B2 CoFe (110) surface, 10.0 Å thick film by DFT (PBE) => surface energy σ 2.32 J/m^2